DFT results

At the PBEsol level, Sn6SSe4Te (space group P3m1, trigonal) shows a lowest optical-branch frequency at the BZ center (negative for an imaginary mode) of 27.91 cm-1.